formula & theory & remark & result \\
\hline
the reaction C2H2* → 2 CH* on Si-terminated MnP-type RhSi(011) (axes b < a < c) & harmonic transition-state theory on RPBE//rev-vdW-DF2 & - & 200 °C forward rate constant, log10(k/s⁻¹) -13.7; 300 °C forward rate constant, log10(k/s⁻¹) -9.0; 400 °C forward rate constant, log10(k/s⁻¹) -5.7; log10 of the reverse reaction rate per site in s⁻¹ at unit coverages and 300 °C 4.2; log10 γ at 300 °C, γ = reaction probability per gas-surface collision -12.7 \\
dissociation of adsorbed cyclo[CH2CH2CH2CHCH] into cyclo[CH2CH2CHCHCH]* and H* on Rh(111) & harmonic transition-state theory on optB88-vdW//rev-vdW-DF2 & the same calculation in rev-vdW-DF2 missed its lab check on barriers & 200 °C forward rate constant, log10(k/s⁻¹) 8.3; 300 °C forward rate constant, log10(k/s⁻¹) 9.1; 400 °C forward rate constant, log10(k/s⁻¹) 9.7; log10 of the reverse reaction rate per site in s⁻¹ at unit coverages and 300 °C 6.7; log10 γ at 300 °C, γ = reaction probability per gas-surface collision 0.0 \\
reaction Ti(NH2)CpCl3* → TiCpCl3* + NH2* on N/Ti-terminated TiN(100) & harmonic transition-state theory on RPBE//rev-vdW-DF2 & - & 200 °C forward rate constant, log10(k/s⁻¹) -0.3; 300 °C forward rate constant, log10(k/s⁻¹) 2.1; 400 °C forward rate constant, log10(k/s⁻¹) 3.8; log10 of the reverse reaction rate per site in s⁻¹ at unit coverages and 300 °C 5.6 \\
the reaction CHCHCHCHCHCH* → CHCHCHCHCHC* + H* on Al-terminated γ-TiAl(110) & harmonic transition-state theory on r2SCAN+rVV10//rev-vdW-DF2 & the same calculation in rev-vdW-DF2 missed its lab check on barriers; the slab's lower magnetic state isn't used & 200 °C forward rate constant, log10(k/s⁻¹) 8.0; 300 °C forward rate constant, log10(k/s⁻¹) 8.9; 400 °C forward rate constant, log10(k/s⁻¹) 9.5; log10 of the reverse reaction rate per site in s⁻¹ at unit coverages and 300 °C 2.4 \\